Q: What does scalar-relativistic r²SCAN give for an isolated neutral Br–Y atom pair (energy: CM frame, scattering: classical, potential: repulsive part, state: lowest found) (remark: not checked against measurements)?
A: The diffusion cross section at 100 eV is 4.92 Å², the diffusion cross section at 300 eV is 2.95 Å², the diffusion cross section at 1000 eV is 1.53 Å² and the diffusion cross section at 3000 eV is 0.808 Å².